Calculated properties

Compound	Space group	Case	Theory	Defect formation energy E^f for a mid-gap Fermi level [eV]
MgSiAsP	Cc	Al-for-Si substitution, in the growth environment that most promotes this defect	r²SCAN with HSE06 band edges	0.60